Q: What does PBEsol give for the (010) surface of Ni2GeSi (Pmn21) (15.7 Å film)?
A: The electronic DOS in a window of about ±0.2 eV centered on the Fermi energy is 0.424 states/eV per atom.

Task: estimate the PBE result for chromium monosilicide (P2₁3).
Answer: electronic DOS in a window of about ±0.2 eV centered on the Fermi energy 1.028 states/eV per atom, spin polarisation in the vicinity of the Fermi level 9.87 % and highest spin moment of any atom 0.422 μ_B